DFT results

* amorphous InGaZnO4 with a low mass density of 5.24 g cm⁻³, In atom (bonded to 5 O; 2.79 Å from the defect) at interstitial H (charge -1; as H on metal; nearest metals In at 1.8 Å, In at 2.8 Å, Ga at 3.0 Å, Zn at 3.2 Å and In at 3.3 Å): r2SCAN meta-GGA (remark: such values missed their lab check, which had only other elements; a learned potential made the glass; usually not the lowest form at this charge; includes a lasting rearrangement of the glass) ¹¹⁵In quadrupolar coupling constant C_Q 224 MHz, η_Q 0.21